First-principles data

tetragonal Li2 O4 Te1 in #91 by the study of doping limits (r2SCAN, against HSE06's band edges) → p-type Fermi-level pinning energy above the valence-band maximum 2.04 eV